Calculated properties

[r2SCAN+rVV10] MgSnAsP (Cc), (010) surface, ending in SnAsP over Mg, from the bulk band edges: electron affinity χ = 4.09 eV
[r2SCAN with HSE06 band edges] B6P (R-3m), Si atom occupying a P lattice site (remark: further charges may be stable): number of unpaired electrons per defect of charge 0 = 1, number of unpaired electrons per defect of charge -1 = 0.00
[r2SCAN+rVV10 with HSE06 band edges] CdMoTeO6 (P-421m), O vacancy, Wyckoff 4e, x = 0.18, y = 0.68, z = 0.43: full width at half maximum of the emission band at room temperature for hole capture at charge +1 = 0.72 eV
[r2SCAN with HSE06 band edges] CaSi(BO3)2 (R-3), Be on B's site, in the growth that favours it most (remark: further charges may be stable): defect formation energy at the valence band maximum (q = +2) = 0.98 eV, defect formation energy at the valence band maximum (q = +1) = 1.61 eV, defect formation energy at the valence band maximum (q = 0) = 2.06 eV, defect formation energy at the valence band maximum (q = -1) = 4.29 eV
[DFT-HSE06] ZnBeTe2 (Pmn21), Te vacancy, 2a position with (x, y, z) = (0, 0.86, 0.23) (remark: further charges may be stable): (0/2+) charge transition level above the VBM = 0.79 eV, (0/2+) charge transition level below the CBM = 1.84 eV, (2-/0) charge transition level above the VBM = 1.71 eV, (2-/0) charge transition level below the CBM = 0.92 eV
[r2SCAN with HSE06 band edges] SrGa2Ge2O8 (P21/c), Mg on Ga's site, site 4e at 0.43 0.08 0.73: PL FWHM (300 K, electron capture, initial charge 0) = 0.72 eV
[r2SCAN+rVV10] ScTeSe (Cmcm), (021) surface, outermost layer Se, subsurface Te: tensile surface stress τ averaged over in-plane directions = 1.0 N/m
[r2SCAN+rVV10] SrSI (C2/m): E_exf = 10.3 meV/Å^2, exfoliation energy = 35 meV per atom, ionisation energy I of the free-standing layer = 6.62 eV, electron affinity of an isolated layer = 3.63 eV
[r2SCAN with HSE06 band edges] AgCu3O2 (R-3m), Zn atom occupying a Cu lattice site (remark: further charges may be stable): number of unpaired electrons per defect of charge +1 = 0.00, number of unpaired electrons per defect of charge 0 = 1
[DFT-r2SCAN] Ca4Ni2Zn3 (C2/m), (001) surface, outermost layer Ca, subsurface Zn: tensile surface stress τ averaged over in-plane directions = -0.2 N/m
[DFT-r2SCAN] Ba2Ti3O8 (C2/m), (100) surface, outermost layer Ba, subsurface O: Δz of surface Ba (positive away from the slab center) = -0.26 angstrom
[r2SCAN with HSE06 band edges] Al2Sn(BO3)2F2 (I41/amd), Sb atom occupying a Sn lattice site (remark: further charges may be stable): full width at half maximum of the emission band at room temperature for hole capture at charge 0 = 0.85 eV